formula & symmetry & system & theory & remark & result & measured \\
\hline
gas-phase reaction Co(EtCp)2 + HF → Co(EtCp)F + EtCpH & - & - & transition-state theory on PBE0-D3(BJ) & not checked against measurements; a ground state's spin is unsure; the products need a change of spin; the barrier from the reactants' complex may be much higher & log10 of the rate per molecule in s⁻¹ under 100 Pa of the co-reactant (200 °C) -5.2; log10 of the rate per molecule in s⁻¹ under 100 Pa of the co-reactant (300 °C) -3.8; log10 of the rate per molecule in s⁻¹ under 100 Pa of the co-reactant (400 °C) -2.8 & - \\
unsupported 6-cation-layer ZrO2 (010) slab cleaved from the monoclinic P21/c phase & - & 1 HCl adsorbed on each surface per 27 Å² cell & PBEsol on r2SCAN+rVV10 geometries & not checked against measurements & surface energy (mean of both faces, relative to the crystal and free HCl at 0 K) 0.63 J/m2; energy relative to the bulk monoclinic (P21/c) phase and free HCl at 0 K 176.3 meV per cation; energy change from the bare film (per HCl taken up, negative if favorable) -1.168 eV & - \\
SiCl on Co/Si-terminated CoSi(100) with 16.2 preadsorbed Si atoms per nm² & - & 1.17 nm² surface supercell & RPBE//rev-vdW-DF2 & the same calculation in rev-vdW-DF2 missed its lab check on clean surfaces; the surface itself rearranges; the layer rearranges into a lower form than its reference; an adsorbed state may be short-lived; the layer is metastable & formation energy (against SiH4(g), HCl(g) and H2(g)) -1.48 eV; change in adsorption energy from the clean surface (positive if weaker) -0.64 eV & - \\
bare (110) face of molybdenum & - & reaction ZnEt2 → ZnC2H5* + C2H5* (ZnEt2 = diethylzinc), 1.12 nm² surface unit cell & r2SCAN+rVV10 & this method missed its lab check on barriers; from a constrained structure, not a true saddle & activation barrier (from the adsorbed state) 2.26 eV; transition-state energy (relative to the separated reactants) 0.22 eV & - \\
AlH2(acac) adsorbed on Ru(0001) & - & acac: acetylacetonate & detailed balance with unit sticking on optB88-vdW//rev-vdW-DF2 & the same calculation in rev-vdW-DF2 missed its lab check on binding energies & log10 of the desorption rate constant in s⁻¹ (200 °C) -16.7; log10 of the desorption rate constant in s⁻¹ (300 °C) -10.7; log10 of the desorption rate constant in s⁻¹ (400 °C) -6.4 & - \\
OH/H-terminated Si(100)-(2×1) (one of each per dimer, all OH on the same side of the dimer row) & - & surface O atom (bonded to H and Si, and to Al of the adsorbate; donating an H bond to O; level with the adsorbate-free surface's top heavy atom) beside intact adsorbed AlMe2Cl, adsorbed at a surface density of 0.85 × 10¹⁴ per cm² & PBEsol ΔSCF on r2SCAN+rVV10 geometries & its lab check passed, but had no case like this & core-level O 1s binding energy (from the vacuum level of the adsorbate-free surface, calibrated to one measured line) 537.45 eV & - \\
near-interfacial V_O defect with one H atom added, a-Al2O3 on a-InGaZnO4 & - & z = 1.2 Å into amorphous Al2O3, with z = 0 at interface 1 & HSE06 & one site in one model; one charge is only metastable; the glass itself may hold the carrier; the passivant doesn't stay bonded at the defect; includes a wider rearrangement of the stack; this method missed its lab check & transition level above valence band of amorphous InGaZnO4 (+3/+1) 3.09 eV & - \\
0°-aligned BN bilayer undergoing interlayer slip from Ab-Bc to Ab-Ca stacking & - & compressive normal stress of 2 GPa across the layers, letters run bottom to top, capital letters denote anions & rev-vdW-DF2 & not checked against measurements; sensitive to the choice of valence shells & energy of a shear domain wall (Frenkel-Kontorova model) 0.887 eV/nm; energy of a tensile domain wall (Frenkel-Kontorova model) 1.420 eV/nm; width of a tensile domain wall (Frenkel-Kontorova model) 8.81 nm & - \\
aqueous conversion of [Cu(OH)3(H2O)] (square planar, singlet) to [CuO(OH)(H2O)3] (square pyramidal, triplet) & - & liquid water as the balancing species & LC-ωPBE-D3(BJ)/SMD//B3LYP-D4 with no outer waters & not checked against measurements & standard Gibbs energy change at 25 °C 33.9 kJ/mol & - \\
amorphous Al2O3 with 7.2 OH/nm² & - & reaction O-H* + GeH4 → O-GeH3* + H2, 1.11 nm² surface unit cell & HSE06-D3(BJ)//r2SCAN+rVV10 & r2SCAN+rVV10 missed its lab check on barriers; a higher saddle may lie on the way; a lower path may exist; includes a surface proton's move; one patch of a glass that a learned potential made; other bonds change too; the slab has a lower form & activation barrier (from the adsorbed state) 1.72 eV & - \\
zinc-blende gallium arsenide & - & Ti at the Ga position & G0W0@r2SCAN + r2SCAN relaxation energies & spin-orbit coupling matters here, and is left out; less sure for a partly filled d or f shell; not converged with the cell's size; not checked against measurements & transition level above valence band (+1/0) 0.73 eV & GaAs (F-43m): defect level above the valence band = 0.6 eV (for Ti, donor, Ti3+/Ti4+, Ga site, capacitance spectroscopy) \\
amorphous oxide with a metal composition of In:Ga:Zn = 1:3:6 & - & Zn atom (neighbours O at 1.93, 1.95, 2.03, 2.27 and 2.37 Å; nearest metal Zn at 2.99 Å; 3.49 Å from the defect) at an O vacancy (charge +1; the missing O was bonded to 1 In, 1 Ga and 2 Zn; nearest metals Ga at 1.8 Å, In at 2.0 Å, Zn at 2.1 Å, Zn at 2.1 Å and Zn at 3.5 Å) & LAK on r2SCAN geometries & not checked against measurements; a learned potential made the glass; the isotropic part lacks core polarization; this form is never the stable one in HSE06 & isotropic ⁶⁷Zn hyperfine coupling 14.7 MHz; principal ⁶⁷Zn hyperfine value (smallest in size) 13.8 MHz; principal ⁶⁷Zn hyperfine value (middle in size) 14.1 MHz; principal ⁶⁷Zn hyperfine value (largest in size) 16.1 MHz & - \\
aqueous Si-Si cleavage reaction between HF and the SiH2(OH)-SiH3 cluster model of silicon & - & associative attack at 1 molar etchant, with 3 more water molecules included explicitly & ωB97M-V/SMD//B3LYP-D4 & this method missed its lab check & Gibbs energy barrier at 25 °C (largest rise from the reactants or any minimum reached first) 82.5 kJ/mol; log10 of the Eyring rate per bond in s⁻¹ (25 °C, 1 mol/L of etchant) -1.7; log10 of the second-order Eyring rate constant per bond in L mol⁻¹ s⁻¹ (25 °C, dilute limit) -1.7 & - \\
one S atom on freestanding O-doped porous graphene (one C₆ ring removed, O substituting for the 6 rim atoms) & - & at the top of the permeation barrier & RPBE-D3(0) on r2SCAN+rVV10 geometries & - & net spin moment 2 μB & - \\
CH3C(O)NCH2 adsorbed on Cu(111) & - & - & r2SCAN+rVV10//rev-vdW-DF2 & the same calculation in rev-vdW-DF2 missed its lab check & adsorption energy (negative if bound) -1.80 eV; formation energy (against CH4(g), NH3(g), H2O(g) and H2(g)) 3.78 eV & - \\
reaction Ir(acac)3(g) + 9 NH3(g) → Ir(s) + 9 HCN(g) + 6 CO(g) + 39/2 H2(g) & - & acac: acetylacetonate & optB88-vdW//rev-vdW-DF2 & this method missed its lab check, putting depositions too far uphill & electronic reaction energy 26.98 eV; reaction free energy with each gas at 1 bar (200 °C) 5.88 eV; reaction free energy with each gas at 1 bar (300 °C) 2.49 eV; reaction free energy with each gas at 1 bar (400 °C) -0.93 eV & - \\
amorphous-phase InGaZnO4 & - & Ga atom (bonded to 4 O; 3.92 Å from the defect) at interstitial H (charge -1; as a hydroxyl; nearest metals Ga at 2.4 Å, Ga at 2.6 Å, Zn at 2.9 Å, In at 2.9 Å and Zn at 3.0 Å) & LAK on r2SCAN geometries & such values missed their lab check; a learned potential made the glass; it may ionize in a larger cell; metals trap two of the electrons, and in HSE06 such forms are almost never as stable as charge +1; includes a lasting rearrangement of the glass & quadrupole coupling C_Q of ⁷¹Ga 13.5 MHz & - \\
a free-standing (101) film of 6 cation layers cut from rutile (P42/mnm) TiO2 & - & 2×1 cell, with 7 H2O taken up on each face per 50 Å² cell & r2SCAN+rVV10 & not checked against measurements; some molecules are loosely bound and turn easily; sensitive to the arrangement of H & spacing between cation layers 1 and 2 (counted from the face with the higher vacuum level) 2.457 Å; spacing between cation layers 2 and 3 (counted from the face with the higher vacuum level) 2.502 Å; spacing between cation layers 3 and 4 (counted from the face with the higher vacuum level) 2.467 Å; spacing between cation layers 4 and 5 (counted from the face with the higher vacuum level) 2.499 Å; spacing between cation layers 5 and 6 (counted from the face with the higher vacuum level) 2.458 Å & - \\
low quartz (silica) & - & Cr at the Si position, charge -2, spin 2, about C2 symmetry, nucleus: O with 1 Si at 1.56 Å and 1 Cr at 1.98 Å, 1.98 Å from the atom with the most spin, mean of 2 alike & DD-PBE0 on HSE06 geometries & - & isotropic ¹⁷O hyperfine coupling a 1.96 MHz; axial ¹⁷O hyperfine coupling b (A∥ = a + 2b) 0.79 MHz; quadrupole coupling eQVzz/h of ¹⁷O -3.10 MHz; net spin on the atom (in its Voronoi cell) 0.060 electrons & - \\
β-silicon nitride & P6_3/m & B at the Si position complexed with an O interstitial defect, charge -1, atom: O with 1 N at 1.52 Å and 1 Si at 1.77 Å, part of the defect & HSE06 ΔSCF on r2SCAN geometries & such values missed their lab check & core-level O 1s binding-energy shift (relative to O on N's site at charge +1) -3.18 eV & - \\
Sc & P63/mmc & slip by 1/3[-12-10] on (10-10) & r2SCAN & not checked against measurements & unstable stacking fault energy (relaxed only along the normal) 210 mJ/m²; fraction of the slip at the energy's maximum (relaxed only along the normal) 0.5; greatest restoring stress (relaxed only along the normal) 2.65 GPa & - \\
gaseous NbF4(C2H4) & - & name: (ethylene)tetrafluoroniobium & ωB97M-V//ωB97X-D3(BJ) & not checked against measurements & adiabatic electron affinity 2.45 eV & - \\
a free-standing (101) film of 6 cation layers cut from polar orthorhombic (Pmn21) HfO2 & - & indexed on a 3.4 × 5.1 × 3.8 Å cell, 1×2 cell, with 1 × (O²⁻ added on the positive face and O²⁻ taken off on the negative face) per 52 Å² cell & r2SCAN on r2SCAN+rVV10 geometries & not checked against measurements; includes the effect of the field from its faces' net charge; it may have no barrier to the lower form; only metastable & excess energy per surface area (mean of both faces, relative to the crystal) 1.912 J/m²; energy relative to the bulk monoclinic (P21/c) phase 644.8 meV per cation & - \\
beta-gallium oxide & C2/m & As at the O position, charge +2, spin 1/2, on the O site with 3 Ga at a mean 1.91 Å, about C1 symmetry, nucleus: Ga with 4 O at 1.82 to 1.89 Å, 3.06 Å from the atom with the most spin & PBEsol on HSE06 geometries & this charge is never the stable one & quadrupole coupling eQVzz/h of ⁶⁹Ga 14.9 MHz; net spin on the atom (in its Voronoi cell) 0.005 electrons & - \\
ionizing collision of an electron with a free CoBr3 molecule producing CoBr2 + Br⁺ + 2e & - & - & ωB97M-V//ωB97X-D3(BJ) & not checked against measurements & thermochemical threshold energy at 0 K 12.73 eV & - \\
the gas-phase dissociative ionization e⁻ + GeH2(CO) → GeH2 + CO⁺ + 2 e⁻ & - & - & B2GP-PLYP-D3(BJ)//ωB97X-D3(BJ) & not checked against measurements & thermochemical threshold energy at 0 K 14.76 eV & - \\
wurtzite AlN with La on 16.7% of the cation sites & - & (0001) film at +2% biaxial strain, one quasi-random Al40La8N48 cell & r2SCAN+rVV10 & not checked against measurements & longitudinal sound speed along c at open circuit 8.56 km/s & - \\
Co on the Cu site at the (101)[010] symmetric tilt grain boundary in θ-CuAl2 & - & 1 solute atom per 0.92 nm² & RPBE & not checked against measurements; a lower structure of the clean boundary exists & Rice-Wang change in the work of separation per solute atom (negative if embrittling) (solute at its most stable site on either fracture surface) 0.18 eV & - \\
Zn_Rh in the outermost atomic layer of Rh(111) & - & - & r2SCAN+rVV10 on rescaled rev-vdW-DF2 geometries & the same calculation in rev-vdW-DF2 missed its lab check on pure metals; the slab may have a lower magnetic state & substitution energy (Zn taken from solid Zn, Rh returned to solid Rh) -1.06 eV; segregation energy (from the like site 4.3 Å deep, negative if this site is favored) -0.72 eV & - \\
wurtzite aluminum nitride & - & Ir at the Al position, [defect] = 1×10²⁰ cm⁻³, q = +2, ignoring scattering from mobile carriers & HSE06 (partly with r2SCAN force constants) + T-matrix and Boltzmann transport & the same calculation in r2SCAN missed its lab check on dopants that give free carriers; the defect's scattering is probably a little low; from a small supercell, whose images affect the defect strongly & mean phonon-defect scattering rate (2 THz) 150 ns⁻¹; mean phonon-defect scattering rate (3 THz) 210 ns⁻¹; mean phonon-defect scattering rate (4 THz) 270 ns⁻¹; mean phonon-defect scattering rate (6 THz) 78 ns⁻¹; mean phonon-defect scattering rate (8 THz) 110 ns⁻¹; mean phonon-defect scattering rate (12 THz) 150 ns⁻¹ & - \\
HfCl4 adsorbed on W(110), with half a layer of O in threefold hollows (2×1) & - & coverage 0.88 per nm², intact & rev-vdW-DF2 & not checked against measurements; partly dissociated, with a bond stretched by over 18%; at best metastable, as a reacted form is lower in r2SCAN+rVV10 & adsorption energy (negative if bound) -1.79 eV & - \\
amorphous In-Zn oxide (In:Zn = 1:3) & - & O atom (bonded to 1 In and 3 Zn; 3.28 Å from the defect) at an O vacancy holding two H (charge 0; as two H on metals; the missing O was bonded to 1 In and 3 Zn; nearest metals Zn at 2.1 Å, Zn at 2.1 Å, Zn at 2.3 Å, In at 2.3 Å and Zn at 3.2 Å) & LAK on r2SCAN geometries & such values missed their lab check; a learned potential made the glass; the sign means little, as η is near 1 & quadrupole coupling C_Q of ¹⁷O -1.29 MHz & - \\